## a free-standing (110) film of 8 cation layers cut from polar orthorhombic (Pca21) ZrO2, polar axis c, with 1 HCl taken up on each face per 37 Å² cell
r²SCAN+rVV10 results
remark: not checked against measurements
mean bond distance for surface chlorine with 1 nearest-neighbour cation: 2.44 Å
mean QTAIM charge of surface chlorine bonded to 1 cation: -0.69 e
mean cation–O bond length for 3-coordinate O at the surface: 2.11 Å
average Bader charge of surface O_3c: -1.30 e
mean cation–OH bond distance for 2-fold coordinated OH at the surface: 2.20 Å
⟨q_Bader⟩ of μ_2-OH at the surface: -0.71 e